{"formula": "Ga4TeSe3", "sg": "P2/m", "case": "sheet, 2 layers", "xc": "PBEsol+D3(BJ)", "electron affinity [eV]": 4.1}
{"formula": "HfZr2SnS8", "sg": "Cm", "case": "free-standing 2D crystal, 2-layer stack", "xc": "r2SCAN+rVV10", "electron affinity [eV]": 5.6}
{"formula": "InScN2 (010) surface", "sg": "Cm", "case": "d_slab = 5.3 Å", "xc": "PBEsol", "electron affinity [eV]": 3.5}
{"formula": "In2GaAlN4 (010) surface", "sg": "Cm", "case": "d_slab = 6.7 Å", "xc": "AM05", "electron affinity [eV]": 4.2}
{"formula": "PbSi2 (11-20) surface", "sg": "P3m1", "case": "d_slab = 4.2 Å", "xc": "rev-vdW-DF2", "electron affinity [eV]": 4.5}
{"formula": "Mo2S3Se", "case": "sheet", "xc": "r2SCAN", "remark": "doubtful", "electron affinity [eV]": 4.3}
{"formula": "In2O3 (100) surface", "sg": "C2/m", "case": "d_slab = 12.9 Å", "xc": "PBE0+D3(BJ)", "electron affinity [eV]": 4.8, "experiment": "In2O3 (Ia-3): electron affinity 4.5 eV"}
{"formula": "zinc-blende CuCl (110) surface", "case": "d_slab = 9.6 Å", "xc": "PBE", "electron affinity [eV]": 4.1}
{"formula": "Cd5S4Se (11-20) surface", "sg": "R3m", "case": "d_slab = 6.3 Å", "xc": "r2SCAN", "electron affinity [eV]": 4.0}
{"formula": "SrCa2F6 (10-10) surface", "sg": "P-3m1", "case": "d_slab = 6.8 Å", "xc": "r2SCAN", "electron affinity [eV]": 1.2}
{"formula": "α-quartz GeO2", "sg": "P3221", "case": "(0001) surface, 5.7 Å film", "xc": "PBE", "electron affinity [eV]": 6.3}
{"formula": "HfNCl", "sg": "Pmmn", "case": "sheet, 2 layers", "xc": "optB88-vdW", "electron affinity [eV]": 4.2}
{"formula": "2H-SnS2", "sg": "P-3m1", "case": "free-standing 2D crystal, 4-layer stack", "xc": "HSE06", "electron affinity [eV]": 5.0, "experiment": "SnS2 (P-3m1): electron affinity 4.16 eV (single crystal, 300 K, slight surface contamination, possible band bending, XPS and IPES)"}
{"formula": "YAlO3 (11-20) surface", "sg": "R-3c", "case": "d_slab = 8.0 Å", "xc": "PBE", "electron affinity [eV]": 2.5}
{"formula": "Pb2SeTe (11-20) surface", "sg": "R-3m", "case": "d_slab = 9.0 Å", "xc": "PBE", "electron affinity [eV]": 3.8}
{"formula": "Sc2InAl3N6 (10-10) surface", "sg": "P31m", "case": "d_slab = 4.9 Å", "xc": "PBEsol", "electron affinity [eV]": 2.8}
{"formula": "Bi2Sb2SeTe5 (010) surface", "sg": "Cm", "case": "d_slab = 8.6 Å", "xc": "PBEsol", "electron affinity [eV]": 4.2}
{"formula": "2H-AlP (10-10) surface", "case": "d_slab = 10.1 Å", "xc": "AM05", "electron affinity [eV]": 3.8}
{"formula": "LiH", "sg": "Fm-3m", "case": "(110) surface, 11.4 Å film", "xc": "HSE06", "electron affinity [eV]": 0.9}
{"formula": "In2GaAs3 (100) surface", "sg": "I-4m2", "case": "d_slab = 4.2 Å", "xc": "HSE06", "electron affinity [eV]": 3.6}
{"formula": "Mg3P2 (111) surface", "sg": "Pn-3m", "case": "d_slab = 6.9 Å", "xc": "PBEsol", "electron affinity [eV]": 2.9}
{"formula": "In2AlPAs2 (010) surface", "sg": "Cm", "case": "d_slab = 8.4 Å", "xc": "PBE", "electron affinity [eV]": 3.9}
{"formula": "As2S3", "sg": "P-1", "case": "free-standing 2D crystal, 1-layer slab", "xc": "HSE06@PBE", "electron affinity [eV]": 3.1}
{"formula": "Na3HF2 (001) surface", "sg": "C2/m", "case": "d_slab = 12.7 Å", "xc": "HSE06@PBE", "electron affinity [eV]": 0.7}
{"formula": "Sc2InN3", "sg": "Immm", "case": "(010) surface, 6.9 Å film", "xc": "HSE06", "electron affinity [eV]": 2.2}
{"formula": "PbSnO2", "sg": "P4/nmm", "case": "free-standing 2D crystal, 3-layer stack", "xc": "revPBE+D3(BJ)", "remark": "doubtful", "electron affinity [eV]": 2.2}
{"formula": "CdZn2S2Se", "sg": "Imm2", "case": "(100) surface, 7.9 Å film", "xc": "HSE06@PBE", "electron affinity [eV]": 3.6}
{"formula": "InN", "case": "(110) film, about 11 Å thick", "xc": "PBEsol", "electron affinity [eV]": 4.9}
{"formula": "ScInO3 (11-20) surface", "sg": "R-3", "case": "d_slab = 10.7 Å", "xc": "r2SCAN", "electron affinity [eV]": 4.0}
{"formula": "CdTe", "case": "(10-10) film, about 12 Å thick, with Se for the outermost Te", "xc": "PBEsol", "electron affinity [eV]": 4.6}
{"formula": "PdPtF6 (11-20) surface", "sg": "R-3", "case": "d_slab = 10.5 Å", "xc": "PBEsol", "electron affinity [eV]": 7.9}
{"formula": "HgZnSSe (11-20) surface", "sg": "R3m", "case": "d_slab = 6.2 Å", "xc": "PBE", "electron affinity [eV]": 4.4}